Simulation summary

Calculations on SiO2 (No. 141) with SCAN (remark: doubtful: it includes the strain energy of another functional's geometry) yield an energy difference ΔE with respect to the C2221 phase of 191.3 meV/atom.
With DFT-r2SCAN, we obtain for SnO2 (No. 154) an energy difference ΔE with respect to the C2221 phase of -63.81 meV/atom.
With rigid-ion Morse (force field), we obtain for cubic perovskite BaTiO3 (remark: doubtful) an energy difference ΔE with respect to the C2221 phase of -29.95 meV/atom.